| Crystal | Space group | Functional | Theoretical polarization switching field [MV/cm] |
|---|---|---|---|
| tetragonal PbTiO3 | P4mm | a switching path (energies and Berry phases in r2SCAN) | 4.4 |
| Bi12WMo3Te2O36 | P1 | a switching path (energies and Berry phases in r2SCAN) | 7.2 |
| Bi2Ge3Se6 | Cm | a switching path (energies and Berry phases in r2SCAN+D4) | 6.8 |
| tetragonal calcium magnesium titanium oxide CaMg30TiO32 | P4/mmm, #123 | a symmetry test for polarity (on r2SCAN+U's structure) | 0 |
| LN-type zinc metatitanate | - | a switching path (energies and Berry phases in r2SCAN+U) | 7.6 |
| LiNbO3-type manganese titanate | - | a switching path (energies and Berry phases in r2SCAN+U) | 10.3 |